{"compound": "zinc-blende GaAs", "system": "oxygen atom occupying an arsenic lattice site adjacent to a tellurium atom occupying an arsenic lattice site, charge +1, spin 1/2, about C1 symmetry, nucleus: As with 4 Ga at 2.42 to 2.46 Å, 2.46 Å from the atom with the most spin", "method": "PBEsol on HSE06 geometries", "remark": "this charge is never the stable one; the isotropic part lacks core polarization; in a test radical the isotropic part was over 25% off the all-electron value", "⁷⁵As isotropic hyperfine coupling constant a_iso [MHz]": 40.4, "axial hyperfine interaction parameter b for ⁷⁵As (where A∥ = a + 2b) [MHz]": 14.0}